Calculated properties

* Fe11Co5 (P4/mmm): r2SCAN meta-GGA B_0 197 GPa
* Pt2Sc2O7 (Fd-3m), temperature: 300, mass of: Sc, mass: 124.0: Boltzmann equation in r2SCAN, with Sc's mass set to 124 κ_l,avg (300 K, BTE, r2SCAN, mass of one element modified) 11.21 W m-1 K-1, phonon thermal conductivity κ_ph in the highest-κ direction at room temperature, from the Boltzmann equation with r2SCAN and a modified mass for one element 11.21 W m-1 K-1, lattice thermal conductivity along the least conductive direction at room temperature (BTE, r2SCAN, one element's atomic mass modified) 11.21 W m-1 K-1, ratio of maximum to minimum directional lattice thermal conductivity at room temperature from the Boltzmann transport equation with r2SCAN and an altered atomic mass for one element 1.00, r2SCAN BTE isotope-pure κ_ph at room temperature, averaged over directions, with one element assigned a different mass 11.23 W m-1 K-1, mean fractional linewidth ⟨Γ/ω⟩ at room temperature from the phonon BTE (r2SCAN, one element assigned a different mass) 1.80 %
* stannite CuZn2GaSe4 (I-42m): HSE06 hybrid DFT magnetization M 0.00 μB/atom
* SrGeOSe2 (P212121): r2SCAN+rVV10 κ_ph,a (300 K, r2SCAN BTE) 1.26 W m-1 K-1, b-axis lattice thermal conductivity at room temperature from the Boltzmann transport equation with r2SCAN 0.69 W m-1 K-1, lattice thermal conductivity along the c axis at room temperature (BTE, r2SCAN) 0.74 W m-1 K-1, r2SCAN BTE mean free path Λ_50 at 50% thermal conductivity accumulation at room temperature 6.3 nm, mean κ_lat at room temperature with no phonon–isotope scattering (r2SCAN phonon BTE) 0.91 W m-1 K-1, four-phonon contribution to the total scattering rate of heat-carrying phonons at room temperature (BTE, r2SCAN) 9.9 %